Calculated properties

zirconium aluminum sulfide (Zr5Al3S) in No. 193 by r2SCAN meta-GGA -> B 116 GPa
Sr-Cu-Ag compound SrCu4Ag in No. 65 by r2SCAN meta-GGA (remark: metallic, and in good metals electrons carry most of the heat) -> Pugh's ductility index (B/G) 2.64, longitudinal sound velocity 4.21 km s⁻¹, speed of sound (transverse waves) 2.11 km s⁻¹, mean acoustic wave velocity 2.37 km s⁻¹, θ_Debye 276 K, minimum lattice contribution to the thermal conductivity 0.72 W/(m K)
La-Pd-Ag-Al compound La2Pd4AgAl3 in No. 115 by r2SCAN meta-GGA -> unscreened free-electron (Drude) plasma energy 4.64 eV, minimum Drude plasma frequency over polarization directions 3.40 eV, energy of the lowest plasmon mode 11.22 eV, localised surface plasmon Q factor (−ε1/ε2) for 633 nm light 0.63, opaque-surface solar absorptance α_sol 34 %, visible transmittance T_vis at a film thickness of 10 nm 37 %
Au4In in C2/m by r2SCAN meta-GGA (remark: metallic, and in good metals electrons carry most of the heat) -> Pugh's ductility index (B/G) 7.57, longitudinal sound velocity 3.08 km s⁻¹, speed of sound (transverse waves) 1.03 km s⁻¹, mean acoustic wave velocity 1.17 km s⁻¹, θ_Debye 133 K, minimum lattice contribution to the thermal conductivity 0.41 W/(m K)
RbKPaCl6 in P-31c by r2SCAN+rVV10 -> depth of the opposite-spin VBM below the overall VBM 3.17 eV, energy separation between the spin-up and spin-down conduction band minima 0.34 eV
Mg-Zn-Sn compound Mg2Zn2Sn in No. 65 by r2SCAN meta-GGA -> ε2 at 0.5 eV excluding the intraband (Drude) term 72, ε2 at 0.75 eV excluding the intraband (Drude) term 37, ε2 at 1 eV excluding the intraband (Drude) term 26, ε2 at 1.25 eV excluding the intraband (Drude) term 20, ε2 at 1.5 eV excluding the intraband (Drude) term 20, ε2 at 2 eV excluding the intraband (Drude) term 27
Rb3Ca2RhO6 in C2/m by r2SCAN meta-GGA -> Rh–O nearest-neighbor distance 2.00 Å, Ca–O nearest-neighbor distance 2.36 Å, Rb–O nearest-neighbor distance 2.76 Å
bct Sn in No. 139 by r2SCAN meta-GGA -> avg. Bader vol. (Sn) 27.2 Å³
V-Ru-Pt compound VRuPt2 in No. 123 by r2SCAN meta-GGA -> 400–700 nm absorption cross section per volume of a sphere in water in the small-particle limit 6.9 μm²/μm³, 700–1350 nm absorption cross section per volume of a sphere in water in the small-particle limit 2.9 μm²/μm³
AgTa(PO4)2 in C2/m by r2SCAN meta-GGA -> electron m* (∥ b) 0.71 m_0, effective mass of electrons at an angle of 3° to the normal of the (100) plane 2.2 m_0, electron m* at 3° relative to the c axis 9.6 m_0
Gd3O4Br in No. 63 by r2SCAN meta-GGA -> number of electrons in occupied 5d states per Gd atom 1.2, Gd 5d-band center vs. VBM (occupied states) -2.01 eV, number of electrons in occupied 4f states per Gd atom 7.1, Gd 4f-band center vs. VBM (occupied states) -2.04 eV, number of electrons in occupied 2p states per O atom 4.9, O 2p-band center vs. VBM (occupied states) -1.46 eV
indium iridium selenide (InIrSe3) in No. 12 by r2SCAN+rVV10 -> avg. Bader vol. (In) 17.8 Å³, avg. Bader vol. (Ir) 17.4 Å³, avg. Bader vol. (Se) 27.9 Å³